At the r2SCAN+rVV10 level, an atomically thin sheet of ordered HfS0.5Se1.5 in Pm, no. 6 (3L) (remark: doubtful) shows an electron affinity of 5.17 eV.